| compound | space group | system | theory | remark | result |
|---|---|---|---|---|---|
| bare θ-TaN(0001), ending in Ta | - | surface Ta atom (bonded to 3 N, and to 2 O and C of the adsorbate; 0.1 Å above the adsorbate-free surface's top heavy atom) beside reacted HCOOH (split into CH2O (on Ta) and O (on Ta)), surface concentration Γ = 1.12 nm⁻² | r2SCAN ΔSCF on r2SCAN+rVV10 geometries | its lab check passed, but had no case like this; the surface is metastable, as it has a lower form; other products may be lower | Ta 4f7/2 BE shift from the substrate signal -0.23 eV; Ta 4f7/2 BE shift from the substrate line (initial-state part only) 0.07 eV; final-state term of ΔEB(Ta 4f7/2) relative to the substrate peak -0.30 eV |
| orthorhombic TiSi2 (titanium silicide) | Cmcm, #63 | decohesion between adjacent (011) planes, C49-type (a < c < b), non-planar (corrugated) cut, the halves interpenetrating by 0.40 Å, both faces Si-terminated | RPBE on rescaled r2SCAN geometries | not checked against measurements | Griffith work of fracture after relaxation in a 1×1 in-plane cell (both fracture surfaces together) 2.88 J/m2 |
| interstitial H near the interface of HfO2 on GaN(0001) | - | 2.5 Å into the GaN from interface 1, the Ga face, (0001), of GaN against HfO2, bonded to 1 N at charge +1, bonded to 3 Ga at charge -1 | HSE06 | one site in one model; one charge is only metastable; this method missed its lab check; includes rebonding | trap energy ET − Ev in GaN band-edge reference, vertical transition 0 → +1 -0.01 eV; lattice relaxation energy following the vertical 0 → +1 transition 3.80 eV; mass-weighted displacement ΔQ between charge states +1 and 0 3.3 amu^½ Å |
| the product complex of the gas-phase ligand exchange W(CH3)3Br2 + Al(CH3)3 → W(CH3)4Br + Al(CH3)2Br | - | doublet | ωB97M-V//ωB97X-D3(BJ) | not checked against measurements; strong spin-orbit coupling is left out | enthalpy at 298 K with respect to the infinitely separated reactants -87.1 kJ/mol |
| MoS2 monolayer with 2.9 added F atoms/nm² | - | recoil ejection of S2MoF3 from the surface, 4.113 eV center-of-mass recoil of S2MoF3 along the outward normal, with its S atom 3.93 Å below the highest atom and 2 S-Mo bonds to the substrate, cell area 1.40 nm², T = 0 K, one trajectory | r2SCAN molecular dynamics | - | S2MoF3 restoring force (t = 27.66 fs) 2.04 eV/Å; S2MoF3 restoring force (t = 60.35 fs) 2.24 eV/Å; S2MoF3 restoring force (t = 99.58 fs) 1.97 eV/Å; S2MoF3 restoring force (t = 158.42 fs) 0.26 eV/Å |
| amorphous indium gallium zinc oxide with an atomic ratio of In:Ga:Zn = 2:1:1 | - | O atom (bonded to 1 In and 2 Ga; 3.87 Å from the defect) at an O vacancy with one H 2.3 Å away (charge -1; as H on metal; the missing O was bonded to 1 In, 1 Ga and 1 Zn; the metals nearest to the vacant site are Ga at 1.6 Å, In at 1.8 Å, Zn at 2.6 Å, Zn at 2.9 Å and Ga at 3.4 Å) | LAK on r2SCAN geometries | such values missed their lab check; a learned potential made the glass; metals trap two of the electrons, and in HSE06 such forms are almost never as stable as charge +1 | ¹⁷O quadrupolar coupling constant C_Q 4.61 MHz |
| amorphous CaMgSi2O6 | - | reaction Ca-O + H2 → Ca-H + H-O of one molecule with one Ca-O bond, at one 2.45 Å bond picked for a low product, with the attacked Ca bonded to 5 O, and the leaving O to 1 Si, 1 Mg and 1 Ca at angles of 98° and 137° to the bond | r2SCAN+rVV10 | this method missed its lab check on reaction energies; a learned potential made the glass; other bonds change too; the search is unsure in glasses with a metal | E(product) − E(empty glass) − E(free molecule) 0.69 eV |
| reaction Rh(acac)(cod)* → Rh(cod)* + acac* on Rh(111) precovered with 7.6 O per nm² | - | 1.57 nm² cell, acac: acetylacetonate, cod: 1,5-cyclooctadiene | RPBE//rev-vdW-DF2 | the layer has a lower arrangement that the search missed; the layer rearranges into a higher form than its reference, and a lower one may exist; the search may have missed a lower arrangement of the layer; the clean surface's value is doubtful | ETS(covered) − ETS(clean), both relative to the gas phase 1.91 eV |
| amorphous InGaO_x (In/Ga = 2/1) | - | O atom (bonded to 4 In; 3.86 Å from the defect) at interstitial H (charge -1; as a hydroxyl; nearest metals In at 2.5 Å, In at 2.6 Å, In at 2.7 Å, Ga at 2.8 Å and Ga at 3.1 Å) | r²SCAN | such values missed their lab check; a learned potential made the glass; metals trap two of the electrons, and in HSE06 such forms are almost never as stable as charge +1; includes a lasting rearrangement of the glass | ¹⁷O quadrupolar coupling constant C_Q 2.54 MHz; EFG tensor asymmetry 0.55 |
| rutile SnO2 | P42/mnm, #136 | Mo_Sn defect, minimum-energy configuration at every charge state | r²SCAN | not checked against measurements | relaxation volume of the defect with charge +2, electron chemical potential at the VBM -4.2 Å3; relaxation volume (charge state +2, electron reservoir at the CBM) 12.9 Å3; dE_f/dε_∥ ((001) biaxial strain, tension positive, charge state +2, EF = E_VBM) 60 meV/%; strain sensitivity of the charged-state formation energy at the VBM, q = +2, uniaxial tensile stress along [100], signed per unit tensile strain 12 meV/% |
| a single W adatom on Cu(110) under 1.5% of biaxial compression | - | - | transition-state theory on r2SCAN+rVV10 | not checked against measurements; the adatom is metastable, as it's lower once it enters or rearranges the surface; the adatom is partly embedded, or the surface buckles under it; the prefactor is assumed, and may be tenfold off; only a scale, as the barrier is under 3 kT | exchange frequency per pathway with a surface atom at 25 °C 4.7e+12 s⁻¹; exchange frequency per pathway with a surface atom at 100 °C 4.9e+12 s⁻¹; exchange frequency per pathway with a surface atom at 250 °C 5.2e+12 s⁻¹; exchange frequency per pathway with a surface atom at 400 °C 5.4e+12 s⁻¹ |
| amorphous GaZnO_x (Ga/Zn = 5/1) | - | H atom (neighbours Ga at 1.53 Å (which has 3 O), Zn at 2.17 Å (5 O); nearest O at 2.43 and 2.62 Å) at interstitial H (charge -1; as H on metal; nearest metals Ga at 1.5 Å, Zn at 2.2 Å, Ga at 2.7 Å, Ga at 3.0 Å and Ga at 3.3 Å) | r²SCAN | such values missed their lab check, which had only other elements; a learned potential made the glass; usually not the lowest form at this charge; includes a lasting rearrangement of the glass | nuclear quadrupole coupling constant C_Q of ²H 0.086 MHz; EFG tensor asymmetry 0.10 |
| single hydrogen atom at an oxygen vacancy site in amorphous In-Si-Zn oxide, cation ratio In:Si:Zn = 3:1:2 | - | site average, EF at the conduction-band edge, referenced to ½O2 and ½H2 | HSE06 (relaxed in HSE06) | a learned potential made the glass; not checked against measurements | formation energy in charge state +1 2.99 eV |
| alpha-Al2O3 | R-3c | Cl on O's site next to Zr on Al's site, charge 0, spin 1, about C1 symmetry, nucleus: Al with 6 O at 1.85 to 2.01 Å, 3.47 Å from the atom with the most spin | DD-PBE0 on HSE06 geometries | the ground state is unsure | ²⁷Al CQ -6.31 MHz; Voronoi atomic spin population ρ 0.005 electrons |
| the aqueous cleavage of the Si-O bond of Si(OH)2F-OH by HF with H3PO4 | - | 3 further explicit waters, etchant at 1 mol/L, its parts already together, associative path | ωB97M-V/SMD//B3LYP-D4 | this method missed its lab check; in ωB97M-V/SMD it lies below a neighboring minimum, so is no barrier from that side | Gibbs energy ΔG of transition state 2 (transfer of hydrogen) relative to the infinitely separated reactants at 25 °C 24.1 kJ/mol |
| Sr/Ta co-substituted Hf0.5Zr0.5O2 (monoclinic, P21/c) with cation fractions of 6.25% and 12.5%, respectively | - | zero external stress, random alloy modelled by one Hf13Zr13Ta4Sr2O64 SQS | LDA | - | direction-averaged clamped-strain static permittivity 19.5; minimum principal static dielectric constant (clamped, constant strain) 15.6; median principal value of the static relative permittivity tensor, constant strain 20.5; highest principal component of the static clamped-strain permittivity 22.3 |